Computed values

| crystal | symmetry | system | functional | remark | atomic volume [Å^3/atom] |
|---|---|---|---|---|---|
| CuPt-ordered AlGaAs2 | - | - | PBEsol | - | 22.8 |
| ZnCd3Se4 | #156 | - | PET-OMAD-S (machine-learned potential) | - | 26.7 |
| Ir2GeSi | #123 | - | PBEsol | - | 13.9 |
| SiGe | #11 | +2.4% biaxial strain parallel to (001) | GFN1-xTB (tight binding) | - | 23.9 |
| WNbO4 | #65 | - | PBE | - | 11.7 |
| LaAsTe3 | #11 | +1.5% uniaxial deformation along [100] | MACE-MPA-0 (machine-learned potential) | doubtful: it relaxed to a cell whose proportions differ from the given one's by over 8% | 31.1 |
| Al2InSc2N5 | #71 | +3% uniaxial deformation along [100] | PBEsol | - | 10.7 |
| NiCo5Fe2 | #123 | -2% uniaxial deformation along [001] | EAM (force field) | - | 11.2 |